## amorphous InGaZnO4 of low density (5.24 g/cm³), O atom (neighbours Ga at 1.85 Å (which has 4 O), Ga at 1.99 Å (5 O), In at 2.23 Å (6 O), In at 2.47 Å (5 O); 3.33 Å from the defect) at an O vacancy (charge +2; the missing O was bonded to 2 Ga and 1 Zn; nearest metals Zn at 2.3 Å, Ga at 2.5 Å, Ga at 2.7 Å, In at 3.3 Å and Ga at 3.8 Å)
r²SCAN results
remark: not checked against measurements; a learned potential made the glass; includes a lasting rearrangement of the glass; without the cell's charged background, about 0.2 eV higher per unit of positive charge; with the core hole its sign may differ
initial-state O 1s binding-energy shift (relative to its element's mean in the defect-free film): -0.08 eV
initial-state O 1s binding-energy shift (relative to the same atom without the defect): -0.70 eV

## delta-TaN in Fm-3m, r²SCAN geometry
LAK results
remark: the lattice has imaginary phonons at 295 K in one or more functionals
product ρλ of resistivity and mean free path (constant mean free path): 4.64 ×10⁻¹⁶ Ω m²